Calculated properties

formula, space group, method, elastic constant C44 [GPa], Poisson's ratio (Hill average), longitudinal speed of sound in a polycrystal [km/s], transverse speed of sound in a polycrystal [km/s], elastic Debye temperature [K]
Nb3Mo3SiGe, R3, PET-OMAD-S (machine-learned potential), 106.5, 0.289, 6.042, 3.291, 438.8